DFT results

Calculations on gaseous Si(nPr)(OMe)⁺ (doublet, cation of: methoxo(propyl)silicon) with ωB97X-D3(BJ) yield a Hirshfeld charge on the Si atom of 0.64 e, a Hirshfeld charge on the propyl ligand of 0.29 e, a Hirshfeld charge on the methoxo ligand of 0.07 e, a Hirshfeld spin population on the Si atom of 0.64, a Hirshfeld spin population on the propyl ligand of 0.26 and a Hirshfeld spin population on the methoxo ligand of 0.11.